Calculations on an O atom (neighbours In at 2.03 Å (which has 5 O), In at 2.13 Å (5 O), In at 2.20 Å (6 O); 2.76 Å from the defect) at an O vacancy (charge +2; the missing O was bonded to 1 In and 1 Ga; nearest metals In at 2.3 Å, Zn at 2.9 Å, Ga at 3.1 Å, In at 3.2 Å and In at 3.3 Å) in amorphous InGaZnO4 (cooled at 3 K/ps) (1 eV broadening, energy scale calibrated to ZnO's measured peak) with r2SCAN with a full core hole (remark: such values missed their lab check; a learned potential made the glass; includes a lasting rearrangement of the glass) yield an O K-edge NEXAFS peak position (5th of 5) of 545.8 eV.
Calculations on an O atom (neighbours Ga at 1.75 Å (which has 3 O), In at 2.15 Å (5 O), In at 2.26 Å (7 O); 2.79 Å from the defect) at an O vacancy (charge +2; the missing O was bonded to 2 Ga; nearest metals Ga at 2.2 Å, Ga at 2.7 Å, Ga at 2.9 Å, In at 3.4 Å and In at 3.5 Å) in amorphous indium-gallium oxide (1:2 In:Ga) (1 eV broadening, energies calibrated against the measured ZnO peak) with r2SCAN with a full core hole (remark: such values missed their lab check; a learned potential made the glass) yield an O K-edge NEXAFS peak position (5th of 5) of 546.5 eV.